orthorhombic CaTiO3, (001)-plane biaxial strain: +2%, cell clamped out of plane / DFT (PBEsol) (remark: doubtful) / harmonic mean of the directional hole effective masses: 1.856 m0
AlBP2 [C2/m], +2% [010] uniaxial strain / DFT-LDA / calculated energy gap: 0.00 eV
β-Sn3N4 / PET-OMAD-S (machine-learned potential) / elastic stiffness coefficient c11: 151.1 GPa / elastic stiffness coefficient c12: 108.9 GPa / elastic stiffness coefficient c13: 68.72 GPa / elastic stiffness coefficient c33: 237.9 GPa / elastic stiffness coefficient c44: -15.63 GPa
ScPdSn [F-43m] / r2SCAN meta-GGA / min. optical phonon freq. at Γ (imag. as negative): 149.2 1/cm
Ag2Co7Sn3 [P3m1] / DFT (PBEsol) / formation energy from the elements: 0.15 eV atom⁻¹
AgInSeTe [I212121], (001)-plane biaxial strain: -2.4%, cell clamped out of plane / DFT (PBE) / E_strain: 10.39 meV per atom / mean in-plane stress σ∥ (positive = tensile): -2.285 GPa
ordered Si0.5Sn0.5 [P63/mmc] / DFT (PBE) / crystallographic density Dx: 5.329 g/cm3 / average distance from each atom to its closest neighbor: 2.849 Å / lattice parameter a: 3.852 Å / unit-cell edge length c: 7.119 Å / closest interatomic contact involving tin: 2.849 Å
HfSiC2 [P3m1] / DFT (PBE) / crystallographic density Dx: 7.228 g/cm3 / average distance from each atom to its closest neighbor: 1.997 Å / lattice parameter a: 3.314 Å / unit-cell edge length c: 16.70 Å / average distance from the Hf site to its 4 nearest neighbors: 2.129 Å
TiAu [Pm-3m], on the lattice of TiPd / DFT-LDA / total magnetic moment per atom: 0.00 μB/atom
B2PN [P-4m2] / DFT (PBEsol) (remark: without LO-TO splitting) / highest phonon wavenumber at q = 0 (without LO–TO splitting): 910 1/cm
SnCSi2Te8 [P3m1] / r2SCAN meta-GGA / electronic DOS in a window of about ±0.4 eV centered on the Fermi energy: 0.707 states/eV per atom
ordered Ge0.5Si0.5O2 [F-43m] / DFT (PBE) / average volume per atom: 19.2 A^3/atom
AlN / HSE06 hybrid DFT / calculated smallest direct gap: 5.545 eV [expt.: band gap 6.2 eV (wurtzite, 300 K, direct)]
SnGeSiS6 [Cc], -3% biaxial strain in the (001) plane / DFT (PBEsol) / calculated smallest direct gap: 1.790 eV
NaTiNBr [R3m], +3% (0001) biaxial strain / optB86b-vdW (remark: doubtful) / electronic DOS in a window of about ±0.2 eV centered on the Fermi energy: 0.341 states/eV per atom / spin polarisation of the electronic states near the Fermi level: 93.58 %
rutile SnO2 [P42/mnm] / SevenNet-l3i5 (machine-learned potential) / min. optical phonon freq. at Γ (imag. as negative): 112.1 1/cm